## 3C-SiC, Ni interstitial, uncharged defects at 1E20/cm3, 300 K, relaxation-time approx.
HSE06 (partly with r²SCAN force constants) + T-matrix and Boltzmann transport results
remark: the same calculation in r2SCAN missed its lab check; may not be converged in the phonon mesh
frequency up to which the spectral thermal conductivity integrates to 50% of κ$_{lat}$: 2.9 THz
phonon mean-free-path threshold below which 50% of heat conduction occurs: 730 nm